DFT results

crystal	symmetry	method	bulk modulus [GPa]
In3Se2S	Immm	MACE-MPA-0 (machine-learned potential)	25
Rb2ZnGeSe4	P4/nbm	PET-OMAD-S (machine-learned potential)	23